Simulation summary

compound & symmetry & functional & result \\
\hline
Rb2EuBr5 & Pnma & r2SCAN+rVV10 & magnetic moment per atom 0.75 μ_B/atom \\
Y4MgCo & F-43m & DFT (r2SCAN) & heat of formation -0.06 eV per atom \\